r2SCAN + T-matrix and Boltzmann transport predicts that substitutional Au on the Ge site in zinc blende Ge₀.₅Si₀.₅ (modeled as ordered, q = +1 defects at 1E20/cm³, no phonon scattering by electrons or holes) (remark: this method missed its lab check on dopants that give free carriers; rough, as its electronic state depends on the k-points; the real, disordered material conducts heat much less well) has a mean phonon-defect scattering rate from the mass change alone (0.5 THz) of 0.030 ns⁻¹, a mean phonon-defect scattering rate from the mass change alone (1 THz) of 0.65 ns⁻¹, a mean phonon-defect scattering rate from the mass change alone (1.5 THz) of 6.2 ns⁻¹, a mean phonon-defect scattering rate from the mass change alone (2 THz) of 83 ns⁻¹, a mean phonon-defect scattering rate from the mass change alone (3 THz) of 56 ns⁻¹ and a mean phonon-defect scattering rate from the mass change alone (4 THz) of 38 ns⁻¹.
r2SCAN + T-matrix and Boltzmann transport predicts that substitutional Cr on the Zn site in wurtzite zinc monoxide in P6₃mc (q = +1, S = 3/2, without phonon–carrier scattering, n_def = 1×10²⁰ cm⁻³) (remark: this method missed its lab check on dopants that give free carriers; leaves out scattering by the defect's spin or reorientation) has a mean phonon-defect scattering rate from the mass change alone (1.5 THz) of 0.039 ns⁻¹, a mean phonon-defect scattering rate from the mass change alone (2 THz) of 0.14 ns⁻¹, a mean phonon-defect scattering rate from the mass change alone (3 THz) of 1.8 ns⁻¹ and a mean phonon-defect scattering rate from the mass change alone (4 THz) of 3.7 ns⁻¹.
HSE06 (partly with r2SCAN force constants) + T-matrix and Boltzmann transport gives substitutional Er on the In site in bixbyite diindium trioxide in Ia3̄ (In site with C2 symmetry, charge state +2, free-carrier scattering neglected, defect concentration 1 × 10²⁰ cm⁻³) (remark: the same calculation in r2SCAN missed its lab check on dopants that give free carriers) a mean phonon-defect scattering rate from the mass change alone (0.5 THz) of 0.0031 ns⁻¹, a mean phonon-defect scattering rate from the mass change alone (1 THz) of 0.053 ns⁻¹, a mean phonon-defect scattering rate from the mass change alone (1.5 THz) of 0.32 ns⁻¹, a mean phonon-defect scattering rate from the mass change alone (2 THz) of 1.4 ns⁻¹, a mean phonon-defect scattering rate from the mass change alone (3 THz) of 12 ns⁻¹ and a mean phonon-defect scattering rate from the mass change alone (4 THz) of 17 ns⁻¹.
r2SCAN + T-matrix and Boltzmann transport gives V on Al's site in α-Al2O3 in R-3c (charge +2, no free-carrier scattering, 1e20 defects/cm³) (remark: this method missed its lab check on dopants that give free carriers) a mean phonon-defect scattering rate from the mass change alone (2 THz) of 0.060 ns⁻¹, a mean phonon-defect scattering rate from the mass change alone (3 THz) of 0.37 ns⁻¹, a mean phonon-defect scattering rate from the mass change alone (4 THz) of 1.5 ns⁻¹, a mean phonon-defect scattering rate from the mass change alone (6 THz) of 22 ns⁻¹, a mean phonon-defect scattering rate from the mass change alone (8 THz) of 60 ns⁻¹ and a mean phonon-defect scattering rate from the mass change alone (12 THz) of 30 ns⁻¹.
r2SCAN + T-matrix and Boltzmann transport predicts that substitutional N on the O site in IGZO (ZnInGaO₄) in R3m (ordered model, O site with 3 Ga and 1 Zn neighbors, q = -1, defect density 1e20 cm⁻³, without phonon-carrier scattering) (remark: this method missed its lab check on dopants that give free carriers; the real, disordered material conducts heat much less well) has a mean phonon-defect scattering rate from the mass change alone (1.5 THz) of 0.00040 ns⁻¹.